According to r²SCAN+rVV10, P21/m MoTe2(001) on P42/mnm ZnF2(100) (remark: this method failed a lab check: work of separation) has a work of separation of 0.268 J/m². At the r²SCAN+rVV10 with HSE06 band edges level, a Cr(110)/ScPO4(100) stack shows an electron barrier of 2.05 eV.